Computed values

hydroxylated monoclinic HfO2(001), with 7.6 bridging OH per nm², Hf atom (in C9H24HfN3; bonded to 3 N, and to 3 O of the surface) of the adsorbed product of the step O-H* + Hf(NEtMe)4 → O-Hf(NEtMe)3* + HNEtMe, coverage 0.95 per nm²
functional: PBEsol ΔSCF on r2SCAN+rVV10 geometries
remark: its lab check passed, but had no case like this; its calibration, in a metal, may not carry over; the product may have lower forms; less sure for a transition metal in a compound
Hf 4f7/2 binding energy (referenced to the vacuum level of the adsorbate-free surface, calibrated to one measured line): 20.28 eV